DFT results

HSE06 gives PtNi₃Ta₈ (#87) (remark: doubtful: it includes the strain energy of another functional's geometry) a relative energy vs. P422 ordering of 8.228 meV/atom.